Simulation summary

When lead strontium titanium oxide (PbSrTi2O6) (P4mm) (-1.5% uniaxial strain along [110]) is calculated with PBE, the cell parameter a is 3.890 Å, the ρ is 6.367 g cm⁻³, the mean distance to the closest neighbouring atom is 2.028 Å, the distance from titanium to the closest atom in its first coordination shell is 1.789 Å and the d_max from Ti to its first coordination shell is 1.970 Å.